Computed values

- AB-type thermal ALD process (A = Ni(Me-amd)2, B = SiH3N(CH3)2) for NiSi on NiSi(111) terminated by both Ni and Si, doses: 10 Pa for 2 s then 100 Pa for 10 s, with 5 s purges, Me-amd: N,N'-dimethylacetamidinate: a mean-field microkinetic model on RPBE//rev-vdW-DF2 (worse than guessing on published processes) (remark: this model missed its lab check; growth from the precursor alone may be false; the precursor already loosens a ligand as it lands; the model has no sink for the precursor's carbon, so any that stays limits growth; saturation is unsure, as dense layers rebuild the surface; unlimited, CVD-like growth from an endless supply of gas, off the film's composition, with solid C favoured) net Ni deposition per ALD cycle at 400 °C 920 atoms/nm², net Si deposition per ALD cycle at 400 °C 70 atoms/nm²
- thermal ALD of Ni2Si on Ni-terminated δ-Ni2Si(100) (axes b < a < c) from Ni(tmeda)Cl2, then SiH3CH3, doses: 10 Pa for 2 s then 100 Pa for 10 s, with 5 s purges, tmeda: tetramethylethylenediamine: a mean-field microkinetic model on optB88-vdW//rev-vdW-DF2 (worse than guessing on published processes) (remark: this model missed its lab check; growth from the precursor alone may be false; the model has no sink for the precursor's carbon, so any that stays limits growth; some by-products' volatility is assumed; saturation is unsure, as dense layers rebuild the surface; self-limited growth, off the film's composition, with solid C favoured; the amount may depend on the film's assumed reach) net Ni deposition per ALD cycle at 200 °C 26 atoms/nm², net Si deposition per ALD cycle at 200 °C 53 atoms/nm²